Calculated properties

Compound & Symmetry & Theory & Density ρ [g cm⁻³] & Energy relative to competing phases [meV atom⁻¹] & Cohesive energy of the solid [eV per atom] \\
\hline
rhombohedral O6Sc3Ti & #148 & r²SCAN & 3.97 & 24 & 7.04 \\